{"compound": "gas-phase ion-pair formation e⁻ + MoMeCl → MoCl⁺ + CH3⁻ + e⁻", "method": "ωB97M-V//ωB97X-D3(BJ)", "remark": "not checked against measurements", "thermochemical reaction threshold ΔE(0 K) [eV]": 10.26}
{"compound": "gas-phase dissociative ionization e⁻ + SiMe2(OtBu) → SiMe(OtBu) + CH3⁺ + 2 e⁻", "method": "r²SCAN-D4//ωB97X-D3(BJ)", "remark": "not checked against measurements", "thermochemical reaction threshold ΔE(0 K) [eV]": 12.47}
{"compound": "gas-phase dissociative ionization e⁻ + Se(OH)(OiPr) → Se(OiPr)⁺ + OH + 2 e⁻", "method": "r²SCAN-D4//ωB97X-D3(BJ)", "remark": "not checked against measurements", "thermochemical reaction threshold ΔE(0 K) [eV]": 11.02}
{"compound": "dissociative ionization of gaseous BFBr into BBr + F⁺ + 2 e⁻ by electron impact", "method": "r²SCAN-D4//ωB97X-D3(BJ)", "remark": "not checked against measurements", "thermochemical reaction threshold ΔE(0 K) [eV]": 23.37}
{"compound": "gas-phase dissociative electron attachment e⁻ + Pd(allyl)F → Pd(allyl) + F⁻", "method": "ωB97M-V//ωB97X-D3(BJ)", "remark": "not checked against measurements", "thermochemical reaction threshold ΔE(0 K) [eV]": 0.98}
{"compound": "dissociative electron attachment to gas-phase RuCl₃ yielding Cl⁻ and RuCl₂", "method": "PBE0-D3(BJ)//ωB97X-D3(BJ)", "remark": "not checked against measurements", "thermochemical reaction threshold ΔE(0 K) [eV]": -1.08}
{"compound": "gas-phase dissociative ionization e⁻ + RhMe(CO) → Rh(CO)⁺ + CH3 + 2 e⁻", "method": "PBE0-D3(BJ)//ωB97X-D3(BJ)", "remark": "not checked against measurements", "thermochemical reaction threshold ΔE(0 K) [eV]": 10.07}
{"compound": "gas-phase dissociative electron attachment e⁻ + SiCpCl2 → SiCpCl + Cl⁻", "method": "r²SCAN-D4//ωB97X-D3(BJ)", "remark": "not checked against measurements", "thermochemical reaction threshold ΔE(0 K) [eV]": -0.81}
{"compound": "the gas-phase dissociative ionization e⁻ + Hnacnac → CH3NC(CH3)CHCCH3 + NHMe⁺ (rearranged) + 2 e⁻", "system": "parent molecule: N,N'-dimethyl-2,4-pentanediimine (enamine)", "method": "r²SCAN-D4//ωB97X-D3(BJ)", "thermochemical reaction threshold ΔE(0 K) [eV]": 10.37}
{"compound": "gas-phase dissociative attachment (e + SiF(SH) → SH + SiF⁻)", "method": "r²SCAN-D4//ωB97X-D3(BJ)", "remark": "not checked against measurements", "thermochemical reaction threshold ΔE(0 K) [eV]": 2.70}
{"compound": "dissociative electron attachment to gas-phase HfH₂ yielding H⁻ and HfH", "method": "ωB97M-V//ωB97X-D3(BJ)", "remark": "not checked against measurements; spin-contaminated", "thermochemical reaction threshold ΔE(0 K) [eV]": 2.13}
{"compound": "gas-phase dissociative electron attachment e⁻ + SnMe3(NH2) → SnMe2(NH2) + CH3⁻", "method": "B2GP-PLYP-D3(BJ)//ωB97X-D3(BJ)", "remark": "not checked against measurements", "thermochemical reaction threshold ΔE(0 K) [eV]": 2.84}
{"compound": "gas-phase dissociative electron attachment e⁻ + Hf(OiPr)2 → Hf(OiPr) + OiPr⁻", "method": "ωB97M-V//ωB97X-D3(BJ)", "remark": "not checked against measurements", "thermochemical reaction threshold ΔE(0 K) [eV]": 3.50}
{"compound": "reaction SnCl₂I₂(g) + e⁻ → SnCl₂I⁺(g) + I(g) + 2e⁻", "method": "PBE0-D3(BJ)//ωB97X-D3(BJ)", "remark": "not checked against measurements", "thermochemical reaction threshold ΔE(0 K) [eV]": 10.65}
{"compound": "gas-phase dissociative electron attachment e⁻ + SeH(OiPr) → SeH + OiPr⁻", "method": "PBE0-D3(BJ)//ωB97X-D3(BJ)", "remark": "not checked against measurements", "thermochemical reaction threshold ΔE(0 K) [eV]": 0.48}
{"compound": "electron-impact ion-pair formation from gas-phase FeH₂(CO) giving FeH(CO)⁺ and H⁻", "method": "PBE0-D3(BJ)//ωB97X-D3(BJ)", "remark": "not checked against measurements; a ground state's spin is unsure", "thermochemical reaction threshold ΔE(0 K) [eV]": 8.98}
{"compound": "ion-pair dissociation of gaseous Hf(SH) into Hf⁺ and SH⁻ by electron impact", "method": "CCSD(T)//ωB97X-D3(BJ)", "remark": "not checked against measurements; an atom's spin-orbit lowering may be too small; the neutral has a lower form", "thermochemical reaction threshold ΔE(0 K) [eV]": 7.99}
{"compound": "gas-phase reaction e + HCNH → CH⁺ + NH + 2e", "system": "parent molecule: iminomethyl radical", "method": "r²SCAN-D4//ωB97X-D3(BJ)", "remark": "not checked against measurements", "thermochemical reaction threshold ΔE(0 K) [eV]": 18.08}
{"compound": "gas-phase electron-impact dissociative ionization e + InF(OH) → InF⁺ + OH + 2e", "method": "CCSD(T)//ωB97X-D3(BJ)", "remark": "not checked against measurements", "thermochemical reaction threshold ΔE(0 K) [eV]": 11.54}
{"compound": "the gas-phase dissociative ionization e⁻ + WCl5(C2H4) → WCl5⁺ + C2H4 + 2 e⁻", "method": "PBE0-D3(BJ)//ωB97X-D3(BJ)", "remark": "not checked against measurements", "thermochemical reaction threshold ΔE(0 K) [eV]": 8.91}
{"compound": "gas-phase dissociative ionization e⁻ + HfCp(NH2)3 → HfCp(NH2)2⁺ + NH2 + 2 e⁻", "method": "r²SCAN-D4//ωB97X-D3(BJ)", "remark": "not checked against measurements", "thermochemical reaction threshold ΔE(0 K) [eV]": 9.78}
{"compound": "the gas-phase ion-pair formation e⁻ + GeCl2(C2H4) → GeCl2⁻ + C2H4⁺ + e⁻", "method": "ωB97M-V//ωB97X-D3(BJ)", "remark": "not checked against measurements", "thermochemical reaction threshold ΔE(0 K) [eV]": 9.07}
{"compound": "the gas-phase dissociative ionization e⁻ + BMe2(SiCl3) → BMe2 + SiCl3⁺ + 2 e⁻", "method": "ωB97M-V//ωB97X-D3(BJ)", "remark": "not checked against measurements", "thermochemical reaction threshold ΔE(0 K) [eV]": 11.66}
{"compound": "gas-phase dissociative ionization e⁻ + 4-ClC6H4NH2 → C6H5ClN⁺ (SMILES [NH]c1ccc(Cl)cc1) + H + 2 e⁻", "system": "parent molecule: 4-chloroaniline", "method": "ωB97M-V//ωB97X-D3(BJ)", "thermochemical reaction threshold ΔE(0 K) [eV]": 11.73}
{"compound": "gas-phase dissociative ionization e⁻ + TaCl(NMe2) → TaCl⁺ + NMe2 + 2 e⁻", "method": "B2GP-PLYP-D3(BJ)//ωB97X-D3(BJ)", "remark": "not checked against measurements; a ground state's spin is unsure", "thermochemical reaction threshold ΔE(0 K) [eV]": 11.82}
{"compound": "reaction SiOF₂(g) + e⁻ → SiF₂⁺(g) + O(g) + 2e⁻", "method": "ωB97M-V//ωB97X-D3(BJ)", "remark": "not checked against measurements", "thermochemical reaction threshold ΔE(0 K) [eV]": 15.88}
{"compound": "the gas-phase dissociative electron attachment e⁻ + Ag(O2CH) → Ag⁻ + O2CH", "method": "CCSD(T)//ωB97X-D3(BJ)", "remark": "not checked against measurements", "thermochemical reaction threshold ΔE(0 K) [eV]": 1.95}
{"compound": "VH⁻ + O dissociation channel of electron attachment to an isolated V(O)H molecule", "method": "PBE0-D3(BJ)//ωB97X-D3(BJ)", "remark": "not checked against measurements", "thermochemical reaction threshold ΔE(0 K) [eV]": 5.61}
{"compound": "CH₂I⁻ + I dissociation channel of electron attachment to an isolated CH₂I₂ molecule", "method": "r²SCAN-D4//ωB97X-D3(BJ)", "remark": "not checked against measurements", "thermochemical reaction threshold ΔE(0 K) [eV]": 1.04}
{"compound": "the gas-phase dissociative ionization e⁻ + AlMeCl2 → AlCl2⁺ + CH3 + 2 e⁻", "method": "r²SCAN-D4//ωB97X-D3(BJ)", "remark": "not checked against measurements", "thermochemical reaction threshold ΔE(0 K) [eV]": 11.25}
{"compound": "gas-phase dissociative ionization e⁻ + PEt2 → PEt⁺ + C2H5 + 2 e⁻", "method": "ωB97M-V//ωB97X-D3(BJ)", "remark": "not checked against measurements", "thermochemical reaction threshold ΔE(0 K) [eV]": 10.81}
{"compound": "the gas-phase dissociative electron attachment e⁻ + SO2F2 → SOF2⁻ + O", "method": "r²SCAN-D4//ωB97X-D3(BJ)", "remark": "not checked against measurements", "thermochemical reaction threshold ΔE(0 K) [eV]": 3.03}